{"formula": "monoclinic Pb2SrO2Cl2", "sg": "No. 12", "case": "nanosheet, 1-layer", "xc": "DFT-LDA", "ionization energy [eV]": 6.39}
{"formula": "MgBe2Se3", "sg": "Cc", "case": "(010) surface, 17.3 Å film", "xc": "r2SCAN meta-GGA", "ionization energy [eV]": 6.05}
{"formula": "rhombohedral cesium lanthanum telluride (CsLaTe2)", "sg": "No. 166", "case": "(11-20) facet, 7.0 Å thin film", "xc": "HSEsol", "ionization energy [eV]": 4.33}
{"formula": "orthorhombic Zn3Cd2S3Se2 (100)", "sg": "No. 44", "case": "6.0 Å thin film", "xc": "HSE06 hybrid DFT", "ionization energy [eV]": 6.25}
{"formula": "orthorhombic AsO2", "sg": "No. 62", "case": "nanosheet, 2-layer", "xc": "r2SCAN+D4", "ionization energy [eV]": 9.02}
{"formula": "monoclinic hafnium titanium sulfide (HfTiS4)", "sg": "No. 12", "case": "nanosheet, 4-layer", "xc": "rVV10", "remark": "doubtful: the cells may differ in a second way, such as a distortion that only some of them made, so their differences needn't come from the stated change", "ionization energy [eV]": 6.27}
{"formula": "4H-AgI", "case": "nanosheet, 3-layer", "xc": "optPBE-vdW", "ionization energy [eV]": 5.85}
{"formula": "monoclinic CoBa2B2O6 (100)", "sg": "No. 12", "case": "8.3 Å thin film", "xc": "DFT (PBEsol)", "remark": "not the ground state", "ionization energy [eV]": 2.60}
{"formula": "monoclinic HgSbTeI (010)", "sg": "No. 8", "case": "6.4 Å thin film", "xc": "DFT (PBEsol)", "ionization energy [eV]": 4.99}
{"formula": "tetragonal MoGaO4F (100)", "sg": "No. 129", "case": "16.9 Å thin film", "xc": "r2SCAN meta-GGA", "ionization energy [eV]": 8.35}
{"formula": "rhombohedral cesium rhodium selenide (CsRhSe2)", "sg": "No. 160", "case": "(11-20) facet, 7.8 Å thin film", "xc": "DFT (PBEsol)", "ionization energy [eV]": 3.21}
{"formula": "monoclinic Pt2HfSe3Te3", "sg": "No. 8", "case": "nanosheet, 1-layer", "xc": "optB88-vdW", "remark": "doubtful", "ionization energy [eV]": 4.75}
{"formula": "trigonal Hg2Cd2SSe3 (11-20)", "sg": "No. 156", "case": "8.6 Å thin film", "xc": "HISS", "ionization energy [eV]": 6.56}
{"formula": "monoclinic Pt4HfS4Se6", "sg": "No. 12", "case": "nanosheet, 2-layer", "xc": "N12", "ionization energy [eV]": 5.21}
{"formula": "trigonal K2SiH6 (11-20)", "sg": "No. 164", "case": "10.6 Å thin film", "xc": "HISS", "ionization energy [eV]": 4.75}
{"formula": "TlAuI6", "sg": "C2/m", "case": "(100) surface, 21.6 Å film", "xc": "HLE16", "ionization energy [eV]": 7.25}
{"formula": "monoclinic calcium phosphide (CaP4)", "sg": "No. 14", "case": "(010) facet, 12.9 Å thin film", "xc": "DFT (PBEsol)", "ionization energy [eV]": 4.37}
{"formula": "orthorhombic thallium tantalum selenide (TlTaSe3)", "sg": "No. 62", "case": "(001) facet, 22.1 Å thin film", "xc": "r2SCAN meta-GGA", "ionization energy [eV]": 5.32}
{"formula": "LiCrBr4", "sg": "P2/m", "case": "sheet, 1 layer", "xc": "vdW-DF-C09", "ionization energy [eV]": 5.93}
{"formula": "LaCN2F", "case": "(110)-oriented slab, approximately 13 Å thick, indexed in the unit cell of the ordered structure", "xc": "vdW-DF3-opt2", "ionization energy [eV]": 5.54}
{"formula": "silver gold chloride (AgAuCl4)", "case": "nanosheet", "xc": "DFT (PBEsol)", "ionization energy [eV]": 6.59}
{"formula": "AgPbSeF", "sg": "P4/nmm", "case": "(100) surface, 6.1 Å film", "xc": "HSE06 hybrid DFT", "ionization energy [eV]": 4.71}
{"formula": "TlOCl", "case": "sulfur substituting for chlorine (SCl) in a sheet, 1 of 8 replaced", "xc": "HSEsol", "remark": "doubtful", "ionization energy [eV]": 8.07}
{"formula": "tetragonal barium aluminum sulfide (BaAl2S4)", "sg": "No. 97", "case": "(100) facet, 11.5 Å thin film", "xc": "PBEsol+D3(BJ)", "ionization energy [eV]": 6.08}
{"formula": "tetragonal magnesium sulfide (MgS)", "sg": "No. 136", "case": "(001) facet, 10.2 Å thin film", "xc": "r2SCAN meta-GGA", "ionization energy [eV]": 6.33}
{"formula": "monoclinic indium gallium phosphide (InGaP2)", "sg": "No. 8", "case": "(010) facet, 6.0 Å thin film", "xc": "PBEsol+D3(BJ)", "ionization energy [eV]": 5.27}
{"formula": "Ca2PbBr6", "case": "Se substituting for Br (next to 1 Ca and 2 Pb) in a sheet, 1 in 18", "xc": "r2SCAN meta-GGA", "ionization energy [eV]": 6.77}
{"formula": "hexagonal hafnium telluride (HfTe)", "sg": "No. 187", "case": "(11-20) facet, 7.4 Å thin film", "xc": "HSE06 hybrid DFT", "ionization energy [eV]": 3.63}
{"formula": "monoclinic CdPb3SSe3 (010)", "sg": "No. 8", "case": "4.2 Å thin film", "xc": "r2SCAN meta-GGA", "ionization energy [eV]": 5.09}
{"formula": "orthorhombic BiMnS2Cl (010)", "sg": "No. 62", "case": "7.7 Å thin film", "xc": "DFT-LDA", "remark": "not the ground state", "ionization energy [eV]": 5.10}
{"formula": "ZrTeS4", "case": "neutral zirconium-on-tellurium antisite (ZrTe) in a sheet, 36 atoms per supercell", "xc": "r2SCAN meta-GGA", "ionization energy [eV]": 6.41}
{"formula": "monoclinic ScGe2Sb3Te8", "sg": "No. 8", "case": "nanosheet, 1-layer", "xc": "rVV10", "remark": "doubtful", "ionization energy [eV]": 4.76}